DFT-HSE06 gives CsPS3 in Immm a unit-cell parameter a of 7.321 Å, a b of 9.339 Å, a c lattice constant of 9.661 Å, a calculated density of 2.615 g cm⁻³, a ⟨dNN⟩ of 2.351 Å and a mean separation ⟨d⟩ between phosphorus and its 4 closest neighbors of 2.049 Å.
DFT-r2SCAN gives La3Y2ScTe6 in C2/m a N(E) within ~0.4 eV of EF of 0.666 states/eV per atom.
DFT-r2SCAN predicts that the MgCd2Se2Te(11-20) surface in P3m1 (6.6 Å film) has a theoretical minimum direct band gap of 2.203 eV.
DFT-PBEsol gives the Sc4FeBi(001) surface in C2/c (5.2 Å film) a N(E) within ~0.2 eV of EF of 0.782 states/eV per atom.